DFT results

* a free-standing (001) film of 6 cation layers cut from polar orthorhombic (Pca21) HfO2, polar axis c, 1×2 cell, with 2 × (OH⁻ added on the positive face and H⁺ added on the negative face), doped with 1 Y for Hf and 1 interstitial H per 52 Å² cell, dopants in the outermost cation layer at the polarization's negative face: r2SCAN on r2SCAN+rVV10 geometries (remark: not checked against measurements) solution energy (taking up bixbyite Y2O3 and H2O and giving off monoclinic HfO2) -1.701 eV per Y